With r2SCAN+rVV10 on r2SCAN geometries, we obtain for the recoil ejection of H from the surface of H-terminated Si0.5Ge0.5(100)-(2×1) (one H per dimer atom) after addition of 2.4 HF per nm² (outward normal impulse on the hydrogen atom, bound to 1 surface germanium atom and recessed 1.66 Å from the highest atom, 1.22 nm² simulation cell at 0 K) (remark: not checked against measurements) an unrelaxed removal energy of neutral H (all atoms fixed) of 3.20 eV. Calculations on the recoil ejection of Cl from the surface of (100) surface of molybdenum, initially bare, with 10.1 chlorine atoms added per square nanometer (PKA: outermost Cl with 2 Cl–Mo bonds to the surface, direction: outward normal, cell: 0.79 nm², temperature: 0 K) with r2SCAN meta-GGA (remark: this method missed its lab check on differences between elements' cohesive energies) yield an unrelaxed removal energy of neutral Cl (all atoms fixed) of 3.86 eV. With HSE06 on r2SCAN geometries, we obtain for the recoil ejection of Ge from the surface of Cl/Ge(100)-(2×1) (two Cl per dimer, one on each atom) (Ge pushed directly away from the surface along its normal, 4 Ge-Ge bonds holding it, 3.28 Å beneath the uppermost atom, 1.28 nm² cell at 0 K) (remark: the same calculation in r2SCAN missed its lab check on differences between elements' cohesive energies) an unrelaxed removal energy of neutral Ge (all atoms fixed) of 7.38 eV. Calculations on the recoil ejection of SiF3 from the surface of Si(110) with an on-top H monolayer (one per top Si) plus an additional 3.2 HF per nm² (SiF3 recoiling as a unit along the outward normal, bound to the surface by 1 Si–Si bond, its Si initially 0.97 Å below the uppermost atom, 1.25 nm² supercell at 0 K) with r2SCAN meta-GGA (remark: this method missed its lab check on differences between elements' cohesive energies) yield an energy to remove a neutral SiF3 fragment to infinity without any relaxation of 3.24 eV. With PBEsol on r2SCAN geometries, we obtain for the recoil ejection of O from the surface of Ru(0001), with a quarter layer of O in hcp hollows (2×2) (outermost O atom held by 3 O-Ru bonds to the surface, recoil direction 50° from the outward normal with random open azimuth, 1.01 nm² cell, 0 K) (remark: the same calculation in r2SCAN missed its lab check on differences between elements' cohesive energies) an unrelaxed removal energy of neutral O (all atoms fixed) of 6.68 eV. Calculations on the recoil ejection of Cl from the surface of initially bare amorphous InGaZnO4, then modified (added HCl: 0.9 per nm²) (kick along the outward normal to the Cl atom, which has 2 Cl-Zn bonds to the surface and is outermost, 1.16 nm² cell at 0 K) with RPBE on r2SCAN geometries (remark: not checked against measurements; not converged with the k-mesh; a learned potential made the glass) yield an unrelaxed removal energy of neutral Cl (all atoms fixed) of 4.02 eV. With PBEsol on r2SCAN geometries, we obtain for the recoil ejection of Zn from the surface of hydroxylated wurtzite ZnO(0001), with 5.6 bridging OH per nm² (Zn bonded to 4 O atoms of the slab and 2.37 Å lower than the highest atom, initial velocity along the outward normal, 1.08 nm² supercell, T = 0 K) (remark: not checked against measurements) an unrelaxed removal energy of neutral Zn (all atoms fixed) of 7.36 eV. Calculations on the recoil ejection of H from the surface of AlN(10-10), with one NH2 on each top Al and one H on each top N (kick along the outward normal to the H atom, which has 1 H-N bond to the surface and is outermost, 0.93 nm² cell at 0 K) with r2SCAN+rVV10 on r2SCAN geometries (remark: not checked against measurements) yield an unrelaxed removal energy of neutral H (all atoms fixed) of 5.01 eV.